Simulation summary

## 3C-SiC, Si on the C site (SiC), lowest-energy configuration for each charge state
DD-r2SCAN results
remark: not checked against measurements
transition level above valence band (+1/0): 0.49 eV
pressure coefficient of the transition level's height above the valence band (+1/0): 6 meV/GPa
pressure coefficient of the transition level's depth below the conduction band (+1/0): -8 meV/GPa

## monoclinic HfO2, Ir substitutional on Hf (IrHf), lowest-energy configuration for each charge state
DD-r2SCAN results
remark: the spin is unsure; not checked against measurements
transition level above valence band (+1/0): 1.95 eV
pressure coefficient of the transition level's height above the valence band (+1/0): 31 meV/GPa
pressure coefficient of the transition level's depth below the conduction band (+1/0): -24 meV/GPa

## beta-Si3N4, N self-interstitial (N_{i}), spin magnetic moments of 0 and 1 μB in charge states +1 and 0, respectively
DFT-r2SCAN results
remark: this method missed its lab check
transition level above valence band (+1/0): 0.58 eV
transition level below conduction band (+1/0): 4.41 eV

## h-BN, W substitutional on B (WB)
r2SCAN+rVV10 with HSE06 band edges results
remark: spin-orbit coupling matters here, and is left out; less sure for a partly filled d or f shell; the host's gap may be too narrow
transition level above valence band (+1/0): 3.06 eV
transition level below conduction band (+1/0): 2.45 eV
transition level above valence band (0/-1): 3.77 eV
transition level below conduction band (0/-1): 1.74 eV

## c-Si, Mn interstitial defect (Mn_{i}), spin magnetic moments of 4 and 3 μB in charge states +1 and 0, respectively
DFT-HSE06 results
transition level above valence band (+1/0): 0.97 eV
transition level below conduction band (+1/0): 0.17 eV
measured: Si (Fd-3m): defect level above the valence band = 0.75 eV (for Mn, donor (0/+), interstitial), defect level below the conduction band = 0.43 eV (for Mn, donor, interstitial)

## Zr substituting for W adjacent to V_Se in free-standing monolayer 2H-WSe2
r2SCAN+rVV10 results
remark: such values missed their lab check
transition level above valence band (+1/0): -0.23 eV
transition level below conduction band (+1/0): 1.93 eV
transition level relative to the vacuum level (+1/0): -5.58 eV
transition level above valence band (0/-1): 0.53 eV
transition level below conduction band (0/-1): 1.18 eV
transition level relative to the vacuum level (0/-1): -4.82 eV

## α-Al2O3, Si-vacancy pair (SiAl–VO), lowest-energy configuration for each charge state
DFT-HSE06 results
remark: not checked against measurements
transition level above valence band (-1/-2): 6.91 eV
pressure coefficient of the transition level's height above the valence band (-1/-2): 33 meV/GPa
pressure coefficient of the transition level's depth below the conduction band (-1/-2): 18 meV/GPa

## Sn on S's site in free-standing monolayer 2H-MoS2
dielectric-dependent range-separated hybrid r2SCAN results
remark: such values missed their lab check
transition level above valence band (+2/+1): -0.19 eV
transition level below conduction band (+2/+1): 2.95 eV
transition level relative to the vacuum level (+2/+1): -6.85 eV
transition level above valence band (+1/0): 0.68 eV
transition level below conduction band (+1/0): 2.07 eV
transition level relative to the vacuum level (+1/0): -5.98 eV

## an adatom of Co on free-standing monolayer 2H-WS2
r2SCAN+rVV10 results
remark: such values missed their lab check
transition level above valence band (+1/0): 0.87 eV
transition level below conduction band (+1/0): 1.10 eV
transition level relative to the vacuum level (+1/0): -5.08 eV
transition level above valence band (0/-1): 1.81 eV
transition level below conduction band (0/-1): 0.17 eV
transition level relative to the vacuum level (0/-1): -4.15 eV

## GeSi3 [P-4m2, #115], Mn substitutional on Ge (MnGe), alloy with an ordered atomic arrangement
DD-RSH-CAM results
remark: less sure for a partly filled d or f shell; a charge may not be stable; this method missed its lab check
transition level above valence band (+1/0): 0.05 eV
transition level below conduction band (+1/0): 0.84 eV